compound & space group & functional & lowest optical-branch frequency at the BZ center (negative for an imaginary mode) [1/cm] \\
\hline
Hg$_5$SeTe$_4$ & #119 & PET-OMat-S (machine-learned potential) & 20.37 \\